DFT results

Within r²SCAN, Co3Rh (P63/mmc) is found to have a field gradient Vzz (Co) of -0.72 ×10²¹ V/m², a field gradient's asymmetry (Co) of 0.68, a quadrupole coupling size (Co) of 7.36 MHz and a highest NQR line (Co) of 1.50 MHz.